rev-vdW-DF2 run on surface reaction CHC(a) → CH(a) + C(a) over Al-terminated CuAl₂(001) (θ phase) (remark: not checked against measurements; the surface itself rearranges) finished: energy of reaction with all species adsorbed separately = -0.58 eV
DFT-PBEsol run on perovskite modification of CaZrO₃, (111) film at 0% biaxial strain, space group P21/c (remark: not checked against measurements) finished: softest optical mode frequency at Γ (20 atoms per cell, LO-TO splitting not included) = 77 cm⁻¹, highest long-wavelength optical phonon frequency (20-atom cell, no longitudinal-transverse splitting) = 756 cm⁻¹
scalar-relativistic r2SCAN run on an isolated pair of neutral Y and Sn atoms, lowest electronic state found, spin-unrestricted (remark: spin-contaminated, so the true ground state's may differ) finished: N↑ − N↓ at 2.4 Å separation = 1, N↑ − N↓ at 2.6 Å separation = 1
r2SCAN+rVV10 run on amorphous Si3N4 with 4.3 NH2 and 4.3 NH per nm², full inhibitor layer of (3-aminopropyl)triethoxysilane (bound by APTES → SiC9H22NO3* + H*, opening a bond of the surface), 1.16 nm² cell, 1.7 molecules per nm² (remark: one patch of a glass that a learned potential made; sensitive to the site; the slab has a lower form; this layer may not form) finished: maximum gap diameter in the layer after loss of its most weakly bound molecule = 6.3 Å, A_vdW/A_surface, with A_vdW the area covered by the molecules' van der Waals spheres = 0.80, diameter of the largest opening between the molecules = 3.4 Å, average layer height above the surface, taken at the molecules' uppermost atoms = 8.4 Å
HSE06-D3(BJ)//r2SCAN+rVV10 run on clean Si(001)-(2×1), reaction AsH2C(CH3)3(g) → AsHC(CH3)3* + H* (dissociative adsorption) at neighbouring atoms of two dimers in one row (bare Si and bare Si), 2.36 nm² cell (remark: r2SCAN+rVV10 missed its lab check on barriers; the path was followed in a higher electronic state) finished: ΔE‡ (from the adsorbed state) = 0.40 eV, apparent barrier referenced to separated reactants = -1.35 eV, backward reaction barrier = 1.21 eV
HSE06 on r2SCAN geometries run on non-crystalline Ga₂O₃, O atom (bonded to 3 Ga; 3.83 Å from the defect) at interstitial H (charge +1; as a hydroxyl; nearest metals Ga at 2.3 Å, Ga at 2.4 Å, Ga at 2.4 Å, Ga at 2.8 Å and Ga at 3.0 Å) (remark: such values missed their lab check; a learned potential made the glass) finished: ¹⁷O NMR quadrupolar coupling parameter C_Q = 5.41 MHz
r2SCAN+rVV10 run on a free-standing (100) film of 5 cation layers cut from tetragonal (P42/nmc) Hf0.5Zr0.5O2, indexed on a 3.6 × 3.6 × 5.2 Å cell, Hf and Zr in alternate planes, bare (remark: not checked against measurements; the k-mesh can miss a band edge) finished: mean ionization potential (IP) of the top and bottom surfaces = 5.44 eV, E_vac − E_CBM averaged over both faces = 1.86 eV, calculated bandgap energy (counting any surface states) = 3.58 eV
PBEsol on rescaled r2SCAN geometries run on cubic RuAl (ruthenium aluminide) (Pm3̄m), O at a vacancy trap on the Ru sublattice, O next to 2 Al and 3 Ru (remark: not checked against measurements) finished: binding energy E_b between the vacancy and the O interstitial (zero-point vibrations omitted, positive if binding is favourable) = 0.95 eV, O–vacancy binding energy (relative to interstitial O, positive for attraction, with r2SCAN ZPE correction) = 0.95 eV
scalar-relativistic ωB97M-V run on Fe–Pt pair (neutral atoms, isolated), lowest electronic state found, spin-unrestricted (remark: unlike r2SCAN's) finished: N↑ − N↓ at 0.5 Å separation = 0.00
DFT (r2SCAN) run on CuAu-I ordered InGaAs2 (P-4m2), Zr on Ga's site, In and Ga in alternate (001) planes (the real alloy is mostly random), charge +1 (remark: such values missed their lab check; one k-point can split like atoms by about 0.3 eV) finished: mean initial-state As 3d binding energy shift of 4 atoms at 2.6 Å from the defect centre, relative to the pristine crystal = 0.06 eV
transition-state theory on r2SCAN+rVV10 run on bare copper(111), hydridodimethylaluminium adsorbed, 0.88 nm² cell finished: activation energy for molecular desorption from the Arrhenius equation at 250 °C = 1.66 eV, log10 of the pre-exponential for desorption of the adsorbed molecule without reaction, in s⁻¹, at 250 °C = 16.7, log10 of the molecular desorption rate constant in s⁻¹ at 150 °C = -3.2, log10 of the molecular desorption rate constant in s⁻¹ at 250 °C = 0.7, log10 of the molecular desorption rate constant in s⁻¹ at 350 °C = 3.2, log10 of the molecular desorption rate constant in s⁻¹ at 450 °C = 5.0
r2SCAN+rVV10 run on rutile-type TiO₂–SiO₂ superlattice with (100) interfaces, 1 and 1 cation planes in turn, stress-free, space group Cmmm, the ideal rutile cell's axes (remark: not checked against measurements) finished: lattice parameter a = 4.413 Å, b-axis length = 4.413 Å, c-axis lattice constant = 2.787 Å, formula-unit volume = 27.13 Å3, largest deviation of α, β or γ from 90° = 0.6 deg
DFT (r2SCAN) run on 3C-silicon carbide, Al-on-Si substitution, charge -1 finished: diagonal element of the isotropic on-site force-constant matrix of Al = 20.4 eV/Å²
rev-vdW-DF2 run on (0001) face of bare cobalt, ordered monolayer of the carboxylic acid C7H6O2 (R-COOH → RCOO* + ½ H2, R = phenyl), 3.17 molecules per nm², 1 per cell (remark: not checked against measurements) finished: ΔE_rxn per molecule (vs uncoated surface + gas, negative if favourable) = -1.27 eV, monolayer formation energy per unit area from the uncoated surface and the gas (negative if favourable) = -4.0 eV/nm², substrate work function before coating = 5.23 eV
ωB97X-D3(BJ) run on gas-phase oxidative addition Mo(CH2CHCH2)Cp(CO) + HCl → MoH(CH2CHCH2)CpCl(CO) finished: ΔS‡(298 K, 1 bar) relative to separated reactants on the singlet surface = -142.6 J/(mol K), zero-point vibrational energy contribution to the enthalpy of activation from separated reactants along the singlet path = 4.9 kJ/mol
r2SCAN on r2SCAN+rVV10 geometries run on glassy Na₂Si₂O₅, reaction Na-O + H2O → Na-OH + H-O of one molecule with one Na-O bond, at one 2.2 Å bond picked for a low transition state and for a low product, with the attacked Na bonded to 3 O, and the leaving O to 1 Si and 2 Na at angles of 87° and 145° to the bond (remark: the same calculation in r2SCAN+rVV10 missed its lab check on reaction energies; a learned potential made the glass; other bonds change too; the search is unsure in glasses with a metal; the product is barely a minimum) finished: Δ_rE relative to the infinitely separated molecule and glass, negative if exoergic = -0.86 eV
TASK run on interstitial carbon near the 4H-SiC(112̄0)/SiO₂ interface, 6.4 Å into the 4H-SiC from interface 1, bonded to 1 C + 2 Si at charge +2, bonded to 1 C + 3 Si at charge -2 (remark: one site in one model; the same calculation in HSE06 missed its lab check) finished: spacing of the (q/q−1) and (q+1/q) charge transition levels, U_eff = ε(q/q−1) − ε(q+1/q), at q = +1 = 0.52 eV, spacing of the (q/q−1) and (q+1/q) charge transition levels, U_eff = ε(q/q−1) − ε(q+1/q), at q = 0 = 0.78 eV, spacing of the (q/q−1) and (q+1/q) charge transition levels, U_eff = ε(q/q−1) − ε(q+1/q), at q = -1 = 0.33 eV
HSE06 ΔSCF on r2SCAN+rVV10 geometries run on α-cristobalite SiO2(101) with 4.9 single silanols per nm² (remark: its lab check passed, but had no case like this) finished: bulk-like Si 2p3/2 binding energy at about 4 Å depth (vacuum-level reference, calibrated using one measured line) = 108.69 eV, bulk-like O 1s binding energy at about 4 Å depth (vacuum-level reference, calibrated using one measured line) = 537.95 eV
ωB97M-V/SMD//B3LYP-D4 run on solution-phase Si-Si bond oxidation of Si(SiH₃)₂(OH)-SiH₃ (Si cluster model, oxidizer: H₂SO₅, solvent: water), 3 further explicit waters, etchant at 1 mol/L, its parts already together, multistep oxidation (remark: this method missed its lab check; the change with temperature is unreliable) finished: Δ‡G at 80 °C (greatest increase from the reactants or any preceding local minimum) = 102.8 kJ/mol, base-10 logarithm of the per-bond Eyring rate in s⁻¹ at 80 °C and a pre-associated etchant concentration of 1 mol L⁻¹ = -2.3, Δ‡G at 130 °C (greatest increase from the reactants or any preceding local minimum) = 112.3 kJ/mol, base-10 logarithm of the per-bond Eyring rate in s⁻¹ at 130 °C and a pre-associated etchant concentration of 1 mol L⁻¹ = -1.6
r2SCAN+rVV10 run on unpassivated monoclinic HfO₂(1̄11) surface, reaction Hf(NMe2)3* → Hf(NMe2)2* + NMe2* (further dissociation; following Hf(NMe2)4 → Hf(NMe2)3* + NMe2*; the grafted Hf is bonded to three O of the surface), 1.31 nm² cell finished: d(Hf–N) at the TS (bond cleaved) = 2.51 Å, lower bound on the imaginary mode frequency at the first-order saddle point = 30 cm⁻¹
r2SCAN-D4//ωB97X-D3(BJ) run on gas-phase dissociative ionization e⁻ + BMe2(NHtBu) → BMe(NHtBu) + CH3⁺ + 2 e⁻ (remark: not checked against measurements) finished: thermochemical reaction threshold ΔE(0 K) = 14.07 eV
ωB97M-V/SMD//B3LYP-D4 run on the aqueous cleavage of the Si-O bond of Si(NHSiH3)(OSiH3)(OH)-OSiH3 (a cluster model of silicon oxynitride) by HF, 3 further explicit waters, etchant at 1 mol/L, associative path (remark: this method missed its lab check) finished: relative electronic energy of TS3 (Si-O scission, separated reactants set to zero) = -30.1 kJ/mol, E_el(product complex) − E_el(separated reactants) = -42.8 kJ/mol
RPBE//r2SCAN+rVV10 run on ZnF₂ (110), ligand transfer F* + Hhfac → hfac* + HF, which hands hfac to a top Zn atom (originally bonded to 5 F), 1.65 nm² cell (remark: not checked against measurements) finished: adsorption energy before reaction (negative if bound) = 0.42 eV, reaction energy with the surface in its lowest-energy configuration found, separated reactants to separated products = 0.85 eV
DFT-PBEsol run on trigonal Ni₂Al₃ (P3̄m1), random vacancies on the Ni sublattice, 3.0 per 100 lattice sites, or 8% of the Ni sites finished: typical nearest-neighbour Ni–Ni separation = 2.69 Å, typical separation of Ni from its nearest Al neighbour = 2.41 Å, typical nearest-neighbour Al–Al separation = 2.72 Å
rev-vdW-DF2//r2SCAN+rVV10 run on a-Ta₂O₅ (4.7 OH/nm²), MoCl5 adsorbed on a full inhibitor layer of butylphosphonic acid (bound by BuPO3H2 + OH* → PC4H10O3* + H2O; 4.7 per nm²), 1.27 nm² cell (remark: not checked against measurements; one patch of a glass that a learned potential made; the slab has a lower form) finished: energy of molecular adsorption, with negative values meaning bound = -0.54 eV
rev-vdW-DF2 run on OSiO(ads) → SiO(ads) + O(ads) on Si-terminated tetragonal MoSi₂(112) (remark: not checked against measurements; the surface itself rearranges) finished: energy of reaction with all species adsorbed separately = 0.64 eV
DFT-PBEsol run on rhombohedral Rb₄Au₇Sn₂ (R3̄m), r2SCAN structure finished: ballistic conductance per unit area across the (0001) plane = 0.201 ×10¹⁵ S/m², ballistic conductance per unit area across the (101̄0) plane = 0.153 ×10¹⁵ S/m², ballistic conductance per unit area across the (112̄0) plane = 0.151 ×10¹⁵ S/m², ballistic conductance per unit area across the (101̄1) plane = 0.156 ×10¹⁵ S/m²
PBE0-D3(BJ)/SMD//B3LYP-D4 with 12 explicit outer waters run on the aqueous equilibrium [Co(C3H4N2)(H2O)5]³⁺ ⇌ [Co(C3H3N2)(H2O)5]²⁺ + H⁺, ligand, in any protonation state: imidazole (remark: the same calculation in ωB97M-V/SMD missed its lab check; the method's mean absolute error on like measurements is 2.2 log units; a ligand is largely a radical, so the oxidation state is only formal; a species may have a lower form) finished: −log K_a at 25 °C = -5.1
r2SCAN + T-matrix and Boltzmann transport run on bixbyite indium(III) oxide, Y-on-In substitution, C2-symmetric In site, neutral, 1e20 defects/cm³ (remark: this method missed its lab check) finished: phonon thermal conductivity at 300 K with the defect's mass mismatch but unchanged force constants = 13.3 W m-1 K-1, LTC at 300 K with the defect modelled solely by changes in interatomic force constants = 13.3 W m-1 K-1
r2SCAN with HSE06 band edges run on α-aluminum oxide (R3̄c), Rh-on-Al substitution (remark: less sure for a partly filled d or f shell; the carriers may be the host's own; a charge may not be stable; the host's gap may be too narrow) finished: (2+/+) thermodynamic transition level above the valence band edge = 0.84 eV, (2+/+) thermodynamic transition level below the conduction band edge = 7.27 eV
transition-state theory on r2SCAN+rVV10 (no better than guessing on published processes) run on clean Ru(0001) vs. SiOCH modelled as methylated a-SiO₂ with 2.8 Si-CH₃/nm² and 1.4 OH/nm², initial uptake of (1-ethyl-1,4-cyclohexadiene)(ethylbenzene)ruthenium after the inhibitor butylphosphonic acid (100 Pa; a layer with a one-molecule gap in each cell wherever it stays, which leaves SiOCH with none), precursor at 10 Pa (remark: this method missed its lab check on sticking probabilities; first steps on ideal surfaces, not a film's selectivity; one patch of a glass that a learned potential made; the limits are for a further step that takes 1 s or no time; the slab may have a lower form; this approach missed its lab check on selectivity; uptake on Ru(0001) may be too low; uptake on SiOCH may be too low) finished: lower bound on log10 of the ratio of uptake rates, Ru(0001) to SiOCH, at 150 °C = -42.2, lower bound on log10 of the ratio of uptake rates, Ru(0001) to SiOCH, at 250 °C = -33.7, orders of magnitude by which uptake on Ru(0001) is faster than on SiOCH at 150 °C, upper limit = -40.2, orders of magnitude by which uptake on Ru(0001) is faster than on SiOCH at 250 °C, upper limit = -29.6
HSE06+rVV10 on r2SCAN+rVV10 geometries run on one Zn atom on free-standing pristine monolayer 1T-PtSe2 (remark: the same calculation in r2SCAN+rVV10 missed its lab check; may not be converged) finished: maximum binding energy over all sites, relative to the free atom (positive = bound) = 0.60 eV, energy at the top of the pass-through barrier, relative to the atom far from the sheet = 1.43 eV